DFT results

[GGA-PBEsol] Ca4PNBr2 in P2/m: Hill-averaged shear modulus G_H = 29.70 GPa, E_VRH = 73.59 GPa, polycrystalline Poisson's ratio ν (Hill average) = 0.239, longitudinal wave velocity of the polycrystalline aggregate = 5.127 km/s, v_t (polycrystal) = 3.003 km/s
[PET-OMat-S (machine-learned potential)] In2Zn2CaBa in P-3m1: Hill-averaged shear modulus G_H = 19.45 GPa, E_VRH = 48.81 GPa, C11 = 75.96 GPa, C12 = 25.35 GPa, C13 = 13.81 GPa, C33 = 49.99 GPa
[EAM (force field)] Zr3Mg in Pmm2: Hill-averaged shear modulus G_H = 34.05 GPa, E_VRH = 92.05 GPa, polycrystalline Poisson's ratio ν (Hill average) = 0.352, longitudinal wave velocity of the polycrystalline aggregate = 5.201 km/s, v_t (polycrystal) = 2.487 km/s, θ_D^el = 295.1 K
[MACE-MPA-0 (machine-learned potential)] Al5Ir4Mo in P4/mmm: Hill-averaged shear modulus G_H = 91.99 GPa, E_VRH = 243.6 GPa, C11 = 329.4 GPa, C12 = 199.6 GPa, C13 = 183.6 GPa, C33 = 291.9 GPa
[PET-OMat-S+D3(BJ) (machine-learned potential)] Zn4HgS3Te2 in Imm2: Hill-averaged shear modulus G_H = 15.96 GPa, E_VRH = 43.90 GPa, polycrystalline Poisson's ratio ν (Hill average) = 0.376, longitudinal wave velocity of the polycrystalline aggregate = 3.770 km/s, v_t (polycrystal) = 1.683 km/s, θ_D^el = 196.0 K
[PET-OMAD-S (machine-learned potential)] BeBaSi in Pnma: Hill-averaged shear modulus G_H = 22.11 GPa, E_VRH = 55.92 GPa, polycrystalline Poisson's ratio ν (Hill average) = 0.264, longitudinal wave velocity of the polycrystalline aggregate = 4.192 km/s, v_t (polycrystal) = 2.373 km/s, θ_D^el = 270.2 K
[PET-OMAD-S (machine-learned potential)] Al2Y6O in Fm-3m: Hill-averaged shear modulus G_H = 40.05 GPa, E_VRH = 99.30 GPa, C11 = 105.1 GPa, C12 = 42.78 GPa, C44 = 47.38 GPa, polycrystalline Poisson's ratio ν (Hill average) = 0.240
[PET-OMat-S (machine-learned potential)] Zn5Mg2S5Te2 in R3m: Hill-averaged shear modulus G_H = 23.67 GPa, E_VRH = 61.93 GPa, C11 = 86.32 GPa, C12 = 39.81 GPa, C13 = 33.07 GPa, C33 = 99.43 GPa
[SevenNet-l3i5 (machine-learned potential)] CuCo3Nb2 in R-3m: Hill-averaged shear modulus G_H = 59.06 GPa, E_VRH = 161.2 GPa, C11 = 306.1 GPa, C12 = 155.4 GPa, C13 = 147.7 GPa, C33 = 280.8 GPa
[PET-OMat-S (machine-learned potential)] Zn4Cd4S7Se in P3m1: Hill-averaged shear modulus G_H = 22.22 GPa, E_VRH = 58.98 GPa, C11 = 85.07 GPa, C12 = 42.35 GPa, C13 = 37.30 GPa, C33 = 110.6 GPa
[PET-OMat-S (machine-learned potential)] Sc2Te3 in P21/m: Hill-averaged shear modulus G_H = 19.84 GPa, E_VRH = 48.80 GPa, polycrystalline Poisson's ratio ν (Hill average) = 0.230, longitudinal wave velocity of the polycrystalline aggregate = 3.327 km/s, v_t (polycrystal) = 1.970 km/s, θ_D^el = 207.4 K
[PET-MAD-S 1.6 (machine-learned potential)] TiOs2Pb in Fm-3m: Hill-averaged shear modulus G_H = 113.7 GPa, E_VRH = 286.8 GPa, C11 = 352.9 GPa, C12 = 124.4 GPa, C44 = 113.3 GPa, polycrystalline Poisson's ratio ν (Hill average) = 0.262
[PET-OMat-S (machine-learned potential)] Ni3Ca2P4 in P-4m2: Hill-averaged shear modulus G_H = 66.80 GPa, E_VRH = 165.6 GPa, C11 = 190.6 GPa, C12 = 54.84 GPa, C13 = 67.01 GPa, C33 = 193.3 GPa
[PET-OMAD-S (machine-learned potential)] AlAuHf in F-43m: Hill-averaged shear modulus G_H = 64.05 GPa, E_VRH = 166.1 GPa, C11 = 207.1 GPa, C12 = 100.9 GPa, C44 = 72.59 GPa, polycrystalline Poisson's ratio ν (Hill average) = 0.297
[PET-OMAD-S (machine-learned potential)] CuAl5 in Pmmm: Hill-averaged shear modulus G_H = 30.41 GPa, E_VRH = 81.78 GPa, polycrystalline Poisson's ratio ν (Hill average) = 0.345, longitudinal wave velocity of the polycrystalline aggregate = 5.953 km/s, v_t (polycrystal) = 2.898 km/s, θ_D^el = 391.6 K
[PET-OMAD-S (machine-learned potential)] Al7CdLa2 in P4mm: Hill-averaged shear modulus G_H = 21.19 GPa, E_VRH = 57.39 GPa, C11 = 84.62 GPa, C12 = 57.04 GPa, C13 = 51.38 GPa, C33 = 101.8 GPa
[PET-OMAD-S (machine-learned potential)] Ba3SrS4 in P4/mmm: Hill-averaged shear modulus G_H = 25.29 GPa, E_VRH = 63.71 GPa, C11 = 76.10 GPa, C12 = 41.46 GPa, C13 = 15.18 GPa, C33 = 102.1 GPa
[GGA-PBEsol] Be4Te3O in P-43m: Hill-averaged shear modulus G_H = 47.98 GPa, E_VRH = 119.4 GPa, frequency of the highest optical mode at Γ in the computed cell = 553.8 cm-1, alloy formation enthalpy from the F-43m parent compounds BeTe and BeO = 383.6 meV per atom, polycrystalline Poisson's ratio ν (Hill average) = 0.244, longitudinal wave velocity of the polycrystalline aggregate = 5.208 km/s
[PET-OMat-S (machine-learned potential)] Al2Y3La3C2 in Fmmm: Hill-averaged shear modulus G_H = 45.65 GPa, E_VRH = 110.0 GPa, frequency of the highest optical mode at Γ in the computed cell = 442.7 cm-1, polycrystalline Poisson's ratio ν (Hill average) = 0.205, longitudinal wave velocity of the polycrystalline aggregate = 5.001 km/s, v_t (polycrystal) = 3.048 km/s
[SevenNet-l3i5+D3(BJ) (machine-learned potential)] TiAgRbF6 in P312: Hill-averaged shear modulus G_H = 7.61 GPa, E_VRH = 20.49 GPa, C11 = 47.36 GPa, C12 = 34.55 GPa, C13 = 16.07 GPa, C33 = 17.13 GPa
[PET-OMAD-S (machine-learned potential)] Mo2Si2C in P63/mmc: Hill-averaged shear modulus G_H = 43.67 GPa, E_VRH = 121.2 GPa, C11 = 190.3 GPa, C12 = 130.8 GPa, C13 = 175.7 GPa, C33 = 434.3 GPa
[MACE-MPA-0 (machine-learned potential)] TiMoZr2Si4 in Pm: Hill-averaged shear modulus G_H = 91.36 GPa, E_VRH = 229.0 GPa, polycrystalline Poisson's ratio ν (Hill average) = 0.253, longitudinal wave velocity of the polycrystalline aggregate = 6.985 km/s, v_t (polycrystal) = 4.014 km/s, θ_D^el = 526.1 K
[SevenNet-0 (machine-learned potential)] ZnNiPtTi in I-4m2 (remark: doubtful: it relaxed to a cell whose proportions differ from the given one's by over 8%): Hill-averaged shear modulus G_H = 24.19 GPa, E_VRH = 69.10 GPa, C11 = 189.5 GPa, C12 = 141.3 GPa, C13 = 152.9 GPa, C33 = 174.7 GPa
[PET-OMat-S (machine-learned potential)] GaIn4Sb5 in R3m: Hill-averaged shear modulus G_H = 17.72 GPa, E_VRH = 46.17 GPa, C11 = 65.93 GPa, C12 = 27.71 GPa, C13 = 22.10 GPa, C33 = 75.00 GPa
[PET-OMat-S+D3(BJ) (machine-learned potential)] Al2Ga3As4Sb in R3m: Hill-averaged shear modulus G_H = 35.90 GPa, E_VRH = 90.42 GPa, C11 = 114.5 GPa, C12 = 37.31 GPa, C13 = 32.65 GPa, C33 = 129.6 GPa
[GGA-PBEsol] AlCuSiO4 in Imma: Hill-averaged shear modulus G_H = 62.25 GPa, E_VRH = 169.9 GPa, polycrystalline Poisson's ratio ν (Hill average) = 0.365, longitudinal wave velocity of the polycrystalline aggregate = 7.883 km/s, v_t (polycrystal) = 3.638 km/s, θ_D^el = 582.1 K
[PET-MAD-S 1.6 (machine-learned potential)] IrTaHf2O8 in Cmm2: Hill-averaged shear modulus G_H = 89.09 GPa, E_VRH = 236.5 GPa, polycrystalline Poisson's ratio ν (Hill average) = 0.328, longitudinal wave velocity of the polycrystalline aggregate = 5.911 km/s, v_t (polycrystal) = 2.994 km/s, θ_D^el = 437.1 K
[GGA-PBEsol] ScLu2YO6 in P1: Hill-averaged shear modulus G_H = 70.16 GPa, E_VRH = 183.8 GPa, polycrystalline Poisson's ratio ν (Hill average) = 0.310, longitudinal wave velocity of the polycrystalline aggregate = 5.961 km/s, v_t (polycrystal) = 3.127 km/s
[GGA-PBEsol] In2S2Te in I41md: Hill-averaged shear modulus G_H = 10.59 GPa, E_VRH = 26.14 GPa, C11 = 33.57 GPa, C12 = 7.72 GPa, C13 = 8.81 GPa
[GGA-PBEsol] Ra2LaSbO6 in R-3: Hill-averaged shear modulus G_H = 21.72 GPa, E_VRH = 61.63 GPa, C11 = 155.6 GPa, C12 = 133.5 GPa, C13 = 93.67 GPa
[PET-MAD-S 1.6+D3(BJ) (machine-learned potential)] LuRb2CsI6 in R3: Hill-averaged shear modulus G_H = 2.69 GPa, E_VRH = 7.41 GPa, C11 = 17.48 GPa, C12 = 11.09 GPa, C13 = 8.82 GPa, C33 = 8.84 GPa
[GGA-PBEsol] SnMgF6 in Fm-3m: Hill-averaged shear modulus G_H = 37.44 GPa, E_VRH = 96.51 GPa, C11 = 186.4 GPa, C12 = 21.11 GPa, C44 = 20.61 GPa